DFT results

Calculations on La3Mg11 (space group #71) with DFT-r2SCAN yield a bare plasma frequency ωpl of 2.46 eV, a √⟨v_F²⟩ of 3.22 ×10⁵ m/s, a product of resistivity and mean free path of 28.9 ×10⁻¹⁶ Ω m², a lowest plasma frequency ωp of 2.09 eV, a largest intraband plasma frequency of 2.65 eV and a ρ × λ (best axis) of 24.9 ×10⁻¹⁶ Ω m².
Calculations on Zn2CrN3 (space group Cmc21) with DFT-r2SCAN yield a bare plasma frequency ωpl of 0.84 eV, a √⟨v_F²⟩ of 1.50 ×10⁵ m/s, a product of resistivity and mean free path of 113 ×10⁻¹⁶ Ω m², a lowest plasma frequency ωp of 0.56 eV, a largest intraband plasma frequency of 1.04 eV and a ρ × λ (best axis) of 79.5 ×10⁻¹⁶ Ω m².
With DFT-r2SCAN, we obtain for Mg2Ag3Zn2 (space group #12) a bare plasma frequency ωpl of 7.20 eV, a √⟨v_F²⟩ of 11.7 ×10⁵ m/s, a product of resistivity and mean free path of 11.7 ×10⁻¹⁶ Ω m², a lowest plasma frequency ωp of 6.28 eV, a largest intraband plasma frequency of 7.87 eV and a ρ × λ (best axis) of 10.1 ×10⁻¹⁶ Ω m².
Calculations on Sc2ZrGa2 (space group #127) with DFT-r2SCAN yield a bare plasma frequency ωpl of 3.75 eV, a √⟨v_F²⟩ of 3.68 ×10⁵ m/s, a product of resistivity and mean free path of 14.0 ×10⁻¹⁶ Ω m², a lowest plasma frequency ωp of 2.46 eV, a largest intraband plasma frequency of 5.48 eV and a ρ × λ (best axis) of 7.15 ×10⁻¹⁶ Ω m².
With DFT-r2SCAN, we obtain for La2Ni15Au2 (space group #166) a bare plasma frequency ωpl of 2.73 eV, a √⟨v_F²⟩ of 1.72 ×10⁵ m/s, a product of resistivity and mean free path of 16.4 ×10⁻¹⁶ Ω m², a lowest plasma frequency ωp of 2.58 eV, a largest intraband plasma frequency of 2.80 eV and a ρ × λ (best axis) of 16.3 ×10⁻¹⁶ Ω m².
Calculations on YAuPb (space group #216) with DFT-r2SCAN yield a bare plasma frequency ωpl of 0.33 eV and a √⟨v_F²⟩ of 2.20 ×10⁵ m/s.
With DFT-r2SCAN, we obtain for Ca2Zn16Al (space group #160) a bare plasma frequency ωpl of 4.30 eV, a √⟨v_F²⟩ of 6.89 ×10⁵ m/s, a product of resistivity and mean free path of 19.6 ×10⁻¹⁶ Ω m², a lowest plasma frequency ωp of 3.80 eV, a largest intraband plasma frequency of 4.53 eV and a ρ × λ (best axis) of 18.2 ×10⁻¹⁶ Ω m².
Calculations on Ba3Pt2Au4 (space group #12) with DFT-r2SCAN yield a bare plasma frequency ωpl of 3.74 eV, a √⟨v_F²⟩ of 7.10 ×10⁵ m/s, a product of resistivity and mean free path of 25.6 ×10⁻¹⁶ Ω m², a lowest plasma frequency ωp of 2.39 eV, a largest intraband plasma frequency of 4.36 eV and a ρ × λ (best axis) of 19.2 ×10⁻¹⁶ Ω m².
With DFT-r2SCAN, we obtain for CrCo2Ni5 (space group #55) a bare plasma frequency ωpl of 4.19 eV, a √⟨v_F²⟩ of 2.57 ×10⁵ m/s, a product of resistivity and mean free path of 8.87 ×10⁻¹⁶ Ω m², a lowest plasma frequency ωp of 3.65 eV, a largest intraband plasma frequency of 4.85 eV and a ρ × λ (best axis) of 6.56 ×10⁻¹⁶ Ω m².
With DFT-r2SCAN, we obtain for Y3Pt4Ga4 (space group #71) a bare plasma frequency ωpl of 3.99 eV, a √⟨v_F²⟩ of 4.67 ×10⁵ m/s, a product of resistivity and mean free path of 16.0 ×10⁻¹⁶ Ω m², a lowest plasma frequency ωp of 3.43 eV, a largest intraband plasma frequency of 4.85 eV and a ρ × λ (best axis) of 11.1 ×10⁻¹⁶ Ω m².
Calculations on Y3Rh9Sn3As2 (space group #189) with DFT-r2SCAN yield a bare plasma frequency ωpl of 3.31 eV, a √⟨v_F²⟩ of 4.04 ×10⁵ m/s, a product of resistivity and mean free path of 22.5 ×10⁻¹⁶ Ω m², a lowest plasma frequency ωp of 1.93 eV, a largest intraband plasma frequency of 5.04 eV and a ρ × λ (best axis) of 10.5 ×10⁻¹⁶ Ω m².
Calculations on ZrIr2Zn (space group Fm-3m) with DFT-r2SCAN yield a bare plasma frequency ωpl of 2.12 eV, a √⟨v_F²⟩ of 6.19 ×10⁵ m/s and a product of resistivity and mean free path of 72.5 ×10⁻¹⁶ Ω m².
With DFT-r2SCAN, we obtain for AgGa8Al5 (space group #82) a bare plasma frequency ωpl of 4.89 eV, a √⟨v_F²⟩ of 6.70 ×10⁵ m/s, a product of resistivity and mean free path of 14.8 ×10⁻¹⁶ Ω m², a lowest plasma frequency ωp of 4.82 eV, a largest intraband plasma frequency of 5.04 eV and a ρ × λ (best axis) of 13.6 ×10⁻¹⁶ Ω m².
Calculations on Ce4OS6 (space group #186) with DFT-r2SCAN yield a bare plasma frequency ωpl of 0.29 eV, a √⟨v_F²⟩ of 0.21 ×10⁵ m/s, a product of resistivity and mean free path of 153 ×10⁻¹⁶ Ω m², a lowest plasma frequency ωp of 0.16 eV, a largest intraband plasma frequency of 0.46 eV and a ρ × λ (best axis) of 74.0 ×10⁻¹⁶ Ω m².
Calculations on BaZn2AlSi (space group #44) with DFT-r2SCAN yield a bare plasma frequency ωpl of 3.91 eV, a √⟨v_F²⟩ of 6.73 ×10⁵ m/s, a product of resistivity and mean free path of 23.8 ×10⁻¹⁶ Ω m², a lowest plasma frequency ωp of 2.08 eV, a largest intraband plasma frequency of 4.68 eV and a ρ × λ (best axis) of 16.6 ×10⁻¹⁶ Ω m².
With DFT-r2SCAN, we obtain for SrIrAl5 (space group #123) a bare plasma frequency ωpl of 4.55 eV, a √⟨v_F²⟩ of 7.44 ×10⁵ m/s, a product of resistivity and mean free path of 18.3 ×10⁻¹⁶ Ω m², a lowest plasma frequency ωp of 3.52 eV, a largest intraband plasma frequency of 4.98 eV and a ρ × λ (best axis) of 15.1 ×10⁻¹⁶ Ω m².